Relaxed structures from a DFT study of Mg on B's site next to a vacancy of N in BN (P63/mmc); at the measured lattice

They can include metastable forms, forms that only their symmetry keeps from distorting, and reference structures, such as a clean host or a free molecule. Many lattices were held, and may come from another functional. Learned potentials proposed many of the starting structures, and made any amorphous part.

A supercell with the defect (83 B, 1 Mg and 83 N atoms), relaxed in r2SCAN:
167
Lattice="-8.764 6.5056 -6.661 -8.764 6.5056 6.661 8.764 6.5056 -6.661" pbc="T T T"
B -1.191 12.339 -11.672
N -1.236 13.754 -11.638
B -1.248 9.397 -8.358
B 1.253 9.397 -8.359
B -6.256 9.403 -8.326
B -3.752 9.399 -8.334
B 3.757 9.399 -8.336
N -5.005 10.123 -8.323
N -2.501 10.121 -8.341
N 0.003 10.12 -8.349
N 2.507 10.121 -8.343
B -5.004 11.568 -8.326
B -2.5 11.564 -8.337
B 0.003 11.562 -8.344
N -6.256 12.292 -8.331
N -3.752 12.289 -8.329
N -1.248 12.288 -8.338
B -6.253 13.734 -8.335
B -3.751 13.734 -8.325
B -1.248 13.733 -8.327
N -5.004 14.459 -8.331
N -2.5 14.457 -8.324
B -4.999 15.902 -8.336
N -6.255 16.628 -8.349
Mg -8.766 16.922 -5.935
N -10.126 15.848 -5.152
N -7.396 15.847 -5.17
N -8.762 13.733 -5.054
B -7.483 14.459 -5.055
N -6.331 5.064 -5.015
N -3.777 5.061 -4.982
N -1.255 5.058 -4.992
N 1.259 5.058 -4.992
N 3.781 5.061 -4.982
N 6.335 5.064 -5.011
B -7.57 5.833 -5.013
B -5.043 5.781 -4.994
B -2.516 5.777 -4.992
B 0.002 5.777 -4.997
B 2.52 5.777 -4.992
B 5.048 5.781 -4.993
N -7.524 7.249 -4.977
N -5.019 7.226 -4.99
N -2.507 7.222 -4.999
N 0.002 7.221 -5.002
N 2.511 7.222 -4.999
N 5.023 7.226 -4.99
B -3.756 7.944 -4.995
B -1.251 7.942 -5.003
B 1.255 7.942 -5.003
B 3.76 7.944 -4.995
B -8.762 7.993 -4.977
B -6.256 7.963 -4.979
B 6.26 7.963 -4.979
N -8.762 9.417 -4.981
N -6.257 9.4 -4.979
N -3.751 9.386 -4.992
N -1.248 9.387 -4.999
N 1.253 9.387 -4.999
N 3.755 9.386 -4.992
B -10.019 10.136 -4.981
B -7.505 10.136 -4.98
B -4.998 10.115 -4.983
B -2.499 10.11 -4.997
B 0.002 10.11 -5.005
B 2.503 10.11 -4.997
N -10.019 11.568 -4.984
N -7.505 11.568 -4.984
N -4.992 11.553 -4.973
N -2.495 11.554 -4.99
N 0.002 11.555 -4.992
B -8.762 12.305 -5.002
B -6.244 12.281 -4.967
B -3.745 12.281 -4.977
B -1.248 12.281 -4.994
N -6.231 13.708 -4.956
N -3.738 13.723 -4.963
N -1.245 13.726 -4.988
B -10.04 14.459 -5.049
B -2.495 14.452 -4.974
B -6.242 16.577 -5.02
B -4.993 14.447 -4.947
N -4.965 15.896 -4.926
B -2.502 2.897 -1.666
B 0.003 2.899 -1.667
N -3.753 3.617 -1.664
N -1.249 3.619 -1.663
N 1.255 3.619 -1.663
B -6.258 5.058 -1.677
B -3.754 5.062 -1.667
B -1.249 5.065 -1.667
B 1.256 5.065 -1.667
N -7.509 5.783 -1.678
N -5.006 5.784 -1.669
N -2.501 5.786 -1.67
N 0.003 5.787 -1.673
B -7.509 7.227 -1.667
B -5.007 7.228 -1.665
B -2.505 7.229 -1.675
B 0.003 7.229 -1.674
N -8.761 7.951 -1.666
N -6.258 7.952 -1.664
N -3.754 7.953 -1.672
N -1.25 7.955 -1.686
N 1.256 7.955 -1.686
B -11.262 9.397 -1.661
B -8.761 9.397 -1.66
B -6.26 9.397 -1.662
B -3.76 9.396 -1.676
B -1.267 9.389 -1.651
N -12.515 10.121 -1.667
N -10.012 10.12 -1.66
N -7.51 10.12 -1.661
N -5.007 10.121 -1.668
N -2.503 10.123 -1.689
B -15.013 11.568 -1.69
B -12.513 11.566 -1.669
B -10.012 11.567 -1.666
B -7.51 11.567 -1.667
B -5.009 11.567 -1.67
B -2.508 11.568 -1.691
B 0.003 11.589 -1.705
N -13.768 12.29 -1.674
N -11.265 12.289 -1.666
N -8.761 12.289 -1.67
N -6.257 12.289 -1.667
N -3.753 12.29 -1.675
N -1.25 12.293 -1.7
B -13.766 13.738 -1.672
B -11.263 13.736 -1.677
B -8.761 13.736 -1.686
B -6.259 13.736 -1.678
B -3.756 13.738 -1.673
B -1.251 13.746 -1.688
N -15.021 14.461 -1.67
N -12.517 14.458 -1.667
N -10.013 14.457 -1.683
N -7.509 14.457 -1.684
N -5.005 14.458 -1.669
N -2.501 14.461 -1.671
B 1.273 9.389 -1.65
N 0.003 10.131 -1.546
B -2.517 10.072 1.649
N -2.503 2.895 1.681
B -3.761 3.61 1.678
N -6.265 5.049 1.67
N -3.767 5.047 1.687
B -7.512 5.776 1.667
B -5.015 5.775 1.683
B -2.516 5.775 1.694
N -7.515 7.221 1.673
N -5.022 7.218 1.698
N -2.528 7.202 1.707
B -8.762 7.947 1.67
B -6.265 7.947 1.687
B -3.767 7.941 1.716
N -11.253 9.394 1.69
N -8.762 9.394 1.67
N -6.271 9.394 1.69
N -3.795 9.391 1.737
B -12.505 10.115 1.707
B -10.01 10.117 1.675
B -7.514 10.117 1.674
B -5.019 10.115 1.707
N -7.508 5.788 4.961
B -7.507 7.24 4.974
N -8.761 7.956 4.985
